Simulation summary

| Crystal | Space group | System | Method | Calculated bandgap energy [eV] |
|---|---|---|---|---|
| PbCdAg<sub>2</sub>S<sub>2</sub>Se<sub>2</sub> | Fmm2 | - | vdW-DF3-opt1 | 0.00 |
| HfSiC<sub>2</sub> | P3m1 | +1% uniaxial strain parallel to [0001] | mBJ | 1.90 |
| TiSiC<sub>2</sub> | P-4m2 | -2% uniaxial strain parallel to [001] | HSE06 hybrid DFT | 1.16 |
| SnGe<sub>7</sub>Si<sub>4</sub> | P1 | - | DFT-LDA | 0.29 |
| Ba3SrNb2O9 | P-3m1 | +2% uniaxial strain along [11-20] | DFT (PBEsol) | 2.99 |
| NdCsS<sub>2</sub> | P6<sub>3</sub>/mmc | at 2 gigapascals | DFT (PBEsol) | 0.00 |
| SnGeSb2Se5 | R3m | - | HSE06 hybrid DFT | 0.16 |
| ordered Sn<sub>0.5</sub>Ge<sub>0.25</sub>Si<sub>0.25</sub> | Fmm2 | -1.5% (100) biaxial strain, out-of-plane dimension fixed | r2SCAN+D3(BJ) | 0.00 |